Computed values

- TaS2Br2 (P-1): hybrid DFT (HSE06) computed least direct gap 2.46 eV
- YScO$_{2}$Te (I4mm): hybrid DFT (HSE06) computed least direct gap 2.70 eV, density 5.53 g/cm³, energy above competing phases 58 meV/atom
- ThHfTe$_{2}$F$_{4}$ (P4mm): hybrid DFT (HSE06) computed least direct gap 2.17 eV
- Cs2CaSnCl6 (Fm-3m): hybrid DFT (HSE06) computed least direct gap 4.46 eV
- CsLiSO$_{4}$ (Pnma): DFT (r2SCAN) computed least direct gap 6.11 eV
- NaSrPO4 (C2/m): r2SCAN+rVV10 computed least direct gap 5.74 eV
- PbPdO$_{4}$ (P2/c): hybrid DFT (HSE06) computed least direct gap 2.75 eV
- Ba$_{2}$PtH$_{6}$ (I4/mmm): hybrid DFT (HSE06) computed least direct gap 2.10 eV
- defect chalcopyrite CdAl2Te4 (I-4): HSE06+D3 computed least direct gap 2.67 eV, density 5.23 g/cm³, energy above competing phases -25 meV/atom [lab value: density 5.1 g/cm³ (defect chalcopyrite, structure assignment uncertain)]
- UTiO5 (P2221): hybrid DFT (HSE06) computed least direct gap 2.38 eV
- K$_{3}$Cd$_{2}$F$_{7}$ (Cmc2$_{1}$): r2SCAN+rVV10 computed least direct gap 4.40 eV
- IrLiSe2 (No. 156): hybrid DFT (HSE06) computed least direct gap 2.10 eV
- BiCuTe2 (P3m1): hybrid DFT (HSE06) computed least direct gap 1.04 eV
- tetragonal BiOI (P4/nmm): HSE06+D3 computed least direct gap 2.60 eV, density 8.39 g/cm³, energy above competing phases -55 meV/atom [lab value: smallest direct gap 1.94 eV (298 K, optical absorption), density 7.92 g/cm³]
- pyrochlore Y2Ge2O7 (Fd-3m): hybrid DFT (HSE06) computed least direct gap 5.31 eV
- YMgI5 (I4/m): hybrid DFT (HSE06) computed least direct gap 3.53 eV
- LiYTe2 (P-3m1): r2SCAN+rVV10 computed least direct gap 2.05 eV
- Cs$_{2}$GaF$_{5}$ (P4/mmm): DFT (r2SCAN) computed least direct gap 6.64 eV
- RbTaWO$_{6}$ (Imma): hybrid DFT (HSE06) computed least direct gap 4.36 eV [lab value: RbTaWO6 (Fd-3m): band gap 3.8 eV (powder)]
- BaCa2Sb2 (Pnma): hybrid DFT (HSE06) computed least direct gap 1.21 eV
- BaAg2S2 (I41/amd): hybrid DFT (HSE06) computed least direct gap 3.20 eV
- pyrite-type ZnO$_{2}$: hybrid DFT (HSE06) computed least direct gap 4.64 eV
- Tl$_{2}$SnF$_{6}$ (P$\bar{3}$m1): hybrid DFT (HSE06) computed least direct gap 5.55 eV, computed band gap with spin-orbit coupling 5.35 eV
- Pr$_{2}$ZnGeO$_{6}$ (R$\bar{3}$): DFT (r2SCAN) (remark: 4f levels left out) computed least direct gap 4.14 eV